- surface reaction SiIN(C(CH3)(NCH(CH3)2))(CH(CH3)2)(ads) → iPr-amd(ads) + SiI(ads) on NiSi2(111) with Si termination, iPr-amd: N,N'-diisopropylacetamidinate: harmonic transition-state theory on optB88-vdW//rev-vdW-DF2 (remark: the same calculation in rev-vdW-DF2 missed its lab check on barriers; the surface itself rearranges; a lower path, on which other bonds change too, may exist) log10(k1/s⁻¹), forward step, T = 200 °C 3.7, log10(k1/s⁻¹), forward step, T = 300 °C 5.4, log10(k1/s⁻¹), forward step, T = 400 °C 6.6, log10(k_rev/s⁻¹) at 300 °C, per site at unit coverages 3.5
- Al(C2H5)F(ads) → Al(C2H5)(ads) + F(ads) on Al-terminated γ-TiAl(110): harmonic transition-state theory on r²SCAN+rVV10//rev-vdW-DF2 (remark: the same calculation in rev-vdW-DF2 missed its lab check on barriers; the slab's lower magnetic state isn't used) log10(k1/s⁻¹), forward step, T = 200 °C 7.6, log10(k1/s⁻¹), forward step, T = 300 °C 8.6, log10(k1/s⁻¹), forward step, T = 400 °C 9.3, log10(k_rev/s⁻¹) at 300 °C, per site at unit coverages 11.3
- the reaction CH3CHCHC* → CH2CHCHC* + H* on Si-terminated C49-TiSi2(021) (axes a < c < b): harmonic transition-state theory on optB88-vdW//rev-vdW-DF2 (remark: the same calculation in rev-vdW-DF2 missed its lab check on barriers) log10(k1/s⁻¹), forward step, T = 200 °C -1.1, log10(k1/s⁻¹), forward step, T = 300 °C 1.4, log10(k1/s⁻¹), forward step, T = 400 °C 3.2, log10(k_rev/s⁻¹) at 300 °C, per site at unit coverages 1.9
- the reaction CH2CHC(C)O* + O* → CHCHC(C)O* + OH* on Mo(321): harmonic transition-state theory on optB88-vdW//rev-vdW-DF2 (remark: the same calculation in rev-vdW-DF2 missed its lab check on barriers) log10(kf/s⁻¹) at 200 °C, per site at unit coverages 0.0, log10(kf/s⁻¹) at 300 °C, per site at unit coverages 2.2, log10(kf/s⁻¹) at 400 °C, per site at unit coverages 3.7, log10(k_rev/s⁻¹) at 300 °C, per site at unit coverages 4.1
- the reaction WO2Br* → WOBr* + O* on W(110): harmonic transition-state theory on rev-vdW-DF2 (remark: this method missed its lab check on barriers) log10(k1/s⁻¹), forward step, T = 200 °C 11.1, log10(k1/s⁻¹), forward step, T = 300 °C 11.4, log10(k1/s⁻¹), forward step, T = 400 °C 11.7, log10(k_rev/s⁻¹) at 300 °C, per site at unit coverages 3.3
- BH3* dissociation to BH2* + H* on B/Rh(111) with 23.8 B atoms/nm², cell cross-section 1.01 nm^2: harmonic transition-state theory on rev-vdW-DF2 (remark: this method missed its lab check on clean surfaces' barriers; the surface itself rearranges; the layer rearranges into a lower form than its reference; an adsorbed state may be short-lived; the layer has a lower arrangement that the search missed; counts from the reactant's rearranged layer; the top may be too high, as its layer is in a higher form than the reactant's) log10(k1/s⁻¹), forward step, T = 200 °C 10.6, log10(k1/s⁻¹), forward step, T = 300 °C 11.0, log10(k1/s⁻¹), forward step, T = 400 °C 11.3, log10(k_rev/s⁻¹) at 300 °C, per site at unit coverages 11.5
- RuH2(PF3)(ads) → RuH2(ads) + PF3(ads) on RuAl(100) with Al termination: harmonic transition-state theory on r²SCAN+rVV10//rev-vdW-DF2 (remark: the same calculation in rev-vdW-DF2 missed its lab check on barriers) log10(k1/s⁻¹), forward step, T = 200 °C -6.6, log10(k1/s⁻¹), forward step, T = 300 °C -3.0, log10(k1/s⁻¹), forward step, T = 400 °C -0.5
- loss of one H atom from adsorbed CH2CH(CH)O to the Ir(211) surface, leaving CHCH(CH)O* and H*: harmonic transition-state theory on RPBE//rev-vdW-DF2 log10(k1/s⁻¹), forward step, T = 200 °C 9.7, log10(k1/s⁻¹), forward step, T = 300 °C 10.4, log10(k1/s⁻¹), forward step, T = 400 °C 10.8, log10(k_rev/s⁻¹) at 300 °C, per site at unit coverages 5.3